Computed values

non-SCC DFTB (tight binding) predicts that C in Fd-3m (+0.75% biaxial strain in the (111) plane) has a computed band gap of 7.56 eV. As measured, unstrained C (diamond, Fd-3m) has a band gap of 5.48 eV (0 K). LDA predicts that ordered HfS0.25Se1.25Te0.5 in Pm (lattice fixed to that of Mo4SSe5Te2) has a computed band gap of 0.00 eV.